{"compound": "PtCuAl3", "space_group": "P3m1", "system": "+2% biaxial strain in the (0001) plane", "method": "AM05", "electronic density of states near the Fermi level (within about 0.2 eV) [states/eV per atom]": 0.187, "average of the two in-plane principal stresses (tension taken as positive) [GPa]": 5.397}
{"compound": "Sr2TiRuO6", "space_group": "I4/m", "method": "PBE+U", "electronic density of states near the Fermi level (within about 0.2 eV) [states/eV per atom]": 0.587}